HSE06 hybrid DFT run on La2In3Sn in Cm, #8 finished: enthalpy of formation = -0.68 eV atom⁻¹
r2SCAN meta-GGA run on Ag3Au2Sn in C2, #5 finished: enthalpy of formation = -0.04 eV atom⁻¹